Simulation summary

Compound & Space group & Case & Functional & Remark & Result & experiment \\
\hline
trigonal Ga5 Ni4 Sb1 & P3m1 & - & DFT (r2SCAN) & - & shear modulus G 61 GPa; Young's modulus E 159 GPa & - \\
cubic In1 Zr3(110) surface & Pm-3m & - & DFT (PBE) & - & work function 3.88 eV & - \\
sulvanite-type Cu3NbSe4 & - & - & the study of doping limits (r²SCAN+rVV10, against HSE06's band edges) & - & p-type doping limit relative to the valence band maximum -0.26 eV; E_CBM − E_pin for n-type doping 0.40 eV; min(n-type doping limit below CBM, p-type doping limit above VBM) -0.26 eV & - \\
cubic Ge1 Mg2 O4 & Fd-3m & - & hybrid DFT (HSE06) & - & calculated bandgap energy 5.22 eV & Ge1 Mg2 O4 (spinel, Fd-3m): optical gap 5.1 eV (film, spectroscopic ellipsometry) \\
rhombohedral Au1 Mo6 S8(21-31) surface & R-3 & - & DFT (r2SCAN) & - & E_surf 0.62 J/m² & - \\
Cs2NaInCl6:Cr³⁺ at 2 GPa & - & - & our DFT code and PySCF (periodic CASCI) & - & ²E level 1.672 eV; ⁴T_2 absorption band maximum 1.448 eV; emission photon energy 1.102 eV & - \\
hexagonal Hf1 Re2(0001) surface & P6_3/mmc & - & DFT (PBE) & - & work function 3.26 eV & - \\
tetragonal Al2 Pb1 S4 & I422 & - & PBEsol, with faces that a learned potential relaxed and DFT didn't & - & 5 nm particle formation energy from slabs optimized with a machine learning potential rather than DFT -0.853 eV/atom & - \\
trigonal Ac1 Li1 Te2 & P3m1 & - & hybrid DFT (HSE06) & - & calculated minimum direct energy gap 2.90 eV & - \\
orthorhombic Ge1 Sb1 Zr1 & Pnma & - & DFT (PBEsol) & - & E_form -0.64 eV/atom & - \\
KCuHgS2 & P21/m & - & DFT (r2SCAN) & - & net spin moment 0.00 μ_B/atom & - \\
GaSb–AlSb alloy (12% AlSb) doped with Zn to 10^19.8 cm⁻³ and grown at 700 °C at anion share 1 & - & - & HSE (33% exact exchange) defect energies in mass action & - & log10 of the hole concentration in cm⁻³ 19.79; log₁₀ solid solubility (cm⁻³) 20.68; chemical-potential supersaturation -0.406 eV & - \\
TaC-gated stack (high-k: 2.5 nm HfO2, IL: 0.5 nm SiO2) incorporating 3 N (O plane) and 4 Re (contact plane) & - & - & DFT (PBE) & - & work of separation (WoS) 6.07 J/m² & - \\
tetragonal Cl2 I2 Rb2 Sn1 & I4/mmm & - & r²SCAN+rVV10 & - & V/N 39.2 Å³ per atom & - \\
−2% strained Pt3Sn/Ru/Pt(111) surface at 100 °C & - & - & RPBE & - & d-band center relative to the Fermi level -2.73 eV; lowest energy of exchange with the subsurface layer 0.78 eV; E_ad of CO -0.675 eV & - \\
α-CaAlF5 & C2/c & - & DFT (r2SCAN) & - & calculated minimum direct energy gap 8.21 eV & - \\
tetragonal F8 Li2 Pb1 Zr1 & I-4 & - & DFT (r2SCAN) & - & E_form -3.42 eV/atom & - \\
SrUO4 & R-3m & - & r²SCAN+rVV10 & - & V/N 13.6 Å³ per atom & - \\
rhombohedral Nd1 Ni2 Sr1 & R3m & - & DFT (r2SCAN) & - & average surface energy γ_avg of the Wulff particle 0.68 J/m²; fraction of the Wulff shape covered by the predominant {hkl} family 44 %; flatness of the crystal's equilibrium form 2.18; elongation of the equilibrium morphology 1; particle sphericity from the Wulff construction 0.84; formation energy of a 5 nm nanoparticle -0.003 eV/atom & - \\
orthorhombic Ni3 Sb1 & Pmmn & - & DFT (r2SCAN) & - & E_form -0.10 eV/atom & formation enthalpy -75.3 kJ/mol (δ) \\
hexagonal Ba1 Cu2(0001) surface & P6/mmm & - & DFT (PBE) & - & work function 1.95 eV & - \\
K2Li6Pd & R-3m & - & DFT (r2SCAN) & - & E_form -0.06 eV/atom & - \\
rhombohedral H2 Mg3 O4 & R-3m & - & DFT (r2SCAN) & - & net spin moment 0.00 μ_B/atom & - \\
CuBe2O2F & R-3m & - & DFT (r2SCAN) & - & bulk elastic modulus 172 GPa & - \\
rhombohedral Cu1 S2 Zn1 & R3m & - & DFT (r2SCAN) & - & ρ_calc 4.37 g/cc; E_compound − E_competing phases 35 meV/atom; cohesive energy 3.42 eV/atom; total density of states (TDOS) at E_F 0.46 per eV per atom & - \\
orthorhombic C4 Ir1 Nd2 Ni1(100) surface & Pmm2 & - & RPBE & - & E_ads(dissociated CH4, adjacent fragments, RPBE) 0.14 eV & - \\
BaPtIn & P4/nmm & (001) surface & DFT (r2SCAN) & - & work function 1.76 eV & - \\
tetragonal Ge1 Ir1 Rb1 & P4/nmm & - & DFT (PBE) & - & ρ_calc 5.90 g/cc; cohesive energy 4.21 eV/atom; total density of states (TDOS) at E_F 0.27 per eV per atom & - \\
TiC (B1) at C richness 1 & - & - & our DFT code (PBE, five facets) & - & share of {100} facets 100 %; average work function Φ_avg 4.58 eV; workfunction spread 0 meV; mean surface stress 3.69 N/m & - \\
tetragonal Nd2 O2 Se1 & I4/mmm & - & hybrid DFT (HSE06) & 4f levels left out & calculated bandgap energy 3.18 eV & - \\
trigonal Cs1 H2 La2 S2(0001) surface & P-3m1 & - & DFT (r2SCAN) & - & E_surf 0.41 J/m² & - \\
SnSe, doped with 10^19.95 cm⁻³ Na, grown at 700 °C with anion share 1 & - & - & HSE (33% exact exchange) defect energies in mass action & - & log10 of the hole concentration in cm⁻³ 20.07; log₁₀ solid solubility (cm⁻³) 20.07; chemical-potential supersaturation -0.0423 eV & - \\